Within transition-state theory on r²SCAN+rVV10, the reaction [C4H9S]* + MoO2(acac)2 → acac* + [C4H9S]MoO2(acac) (MoO2(acac)2 = bis(acetylacetonato)dioxomolybdenum) at a full inhibitor layer of butanethiol (bound by BuSH → C4H9S* + ½ H2; 6.1 per nm²), less one molecule per cell, on pristine W(110) (lateral cell area 1.48 nm², under 10 Pa of gas) (remark: not checked against measurements; from a constrained structure, not a true saddle; its electronic state is in doubt; the reference layer relaxed to a lower form; with estimated vibrations) is found to have a log₁₀ of the Arrhenius prefactor for the surface reaction starting from the adsorbed state, in s⁻¹, at 250 °C of 8.8 and a log10 k_fwd (k_fwd in s⁻¹, adsorbed reactant) at 250 °C of -21.6.

The reaction Hf(NMe2)4 → Hf(NMe2)3* + NMe2* (Hf(NMe2)4 = tetrakis(dimethylamido)hafnium) at a full inhibitor layer of isopropanol (bound by iPrOH → C3H7O* + ½ H2; 3.4 per nm²) on bare Cu(111) (1.48 nm² cell, gas at 10 Pa) was studied in transition-state theory on r²SCAN+rVV10 (remark: not checked against measurements; from a constrained structure, not a true saddle; the inhibitors move aside, over an unknown barrier; with estimated vibrations), where its log₁₀ of the Arrhenius prefactor for the surface reaction starting from the adsorbed state, in s⁻¹, at 250 °C equals 9.9 and its log10 k_fwd (k_fwd in s⁻¹, adsorbed reactant) at 250 °C equals -11.5.

Within transition-state theory on r²SCAN+rVV10, the reaction Ta(NtBu)(NMe2)3 → Ta(NtBu)(NMe2)2* + NMe2* (Ta(NtBu)(NMe2)3 = (tert-butylimido)tris(dimethylamido)tantalum) at a full inhibitor layer of butanethiol (bound by BuSH → C4H9S* + ½ H2; 5.7 per nm²) on pristine Ru(0001) (lateral cell area 1.57 nm², under 10 Pa of gas) (remark: not checked against measurements; a surface atom is drawn up, over an unknown barrier; from a constrained structure, not a true saddle; with estimated vibrations) is found to have a log₁₀ of the Arrhenius prefactor for the surface reaction starting from the adsorbed state, in s⁻¹, at 250 °C of 9.3 and a log10 k_fwd (k_fwd in s⁻¹, adsorbed reactant) at 250 °C of -59.3.

Within transition-state theory on r²SCAN+rVV10, the reaction [C5HF6O2]* + Mo(CO)6 → [C5HF6O2]Mo(CO)5* + CO at a full inhibitor layer of hexafluoroacetylacetone (enol) (bound by Hhfac → C5HO2F6* + ½ H2; 2.8 per nm²), less one molecule per cell, on bare TiN(100) slab (lateral cell area 1.78 nm², under 10 Pa of gas) (remark: not checked against measurements; from a constrained structure, not a true saddle; its electronic state is in doubt; with estimated vibrations) is found to have a log₁₀ of the Arrhenius prefactor for the surface reaction starting from the adsorbed state, in s⁻¹, at 250 °C of 13.1 and a log10 k_fwd (k_fwd in s⁻¹, adsorbed reactant) at 250 °C of -16.0.